Calculated properties

1.56 at.% Se-substituted Si (Fd-3m, impurity density 7.7×10²⁰ cm⁻³), periodic array of neutral dopants, at the undoped r2SCAN lattice, no spin-orbit coupling by LAK on r²SCAN geometries (remark: not checked against measurements; its carriers are neither clearly free nor bound; the conduction band edge is ill-defined) => shift of the lowest split CBM level upon doping -0.275 eV, fraction of conduction-band-edge spectral weight in the lowest of the split levels 48 %, doping-induced shift of the second-lowest level of the split conduction band edge 0.002 eV, spectral weight of the second-lowest sublevel of the split CBM 26 %, doping-induced shift of the third-lowest sublevel of the split conduction band edge 0.263 eV, spectral weight of the third-lowest split conduction-band-edge level 23 %
aqueous conversion of [Zn(C3H4N2)3(H2O)3]²⁺ (octahedral, singlet, ligand bound by 3 ring N, protonated at ring N ×3) to [Zn(C3H4N2)3(H2O)]²⁺ (tetrahedral, singlet, ligand bound by 3 ring N, protonated at ring N ×3), balanced by liquid water; ligand, in any protonation state: imidazole by PBE0-D3(BJ)/SMD//B3LYP-D4 with no outer waters (remark: not checked against measurements) => ΔG°(25 °C) -26.8 kJ/mol